DFT results

Compound & Symmetry & Theory & Result \\
\hline
La$_{2}$MnVO$_{6}$ & P4/mmm & PBE+U & density of states within about 0.2 eV of the Fermi energy 0.298 states/eV per atom; spin polarisation near the Fermi level 100 %; largest single-site spin moment (m$_{max}$) 4.024 Bohr magnetons \\
NbTa2Si6 & C222 & BLYP & density of states within about 0.2 eV of the Fermi energy 0.369 states/eV per atom \\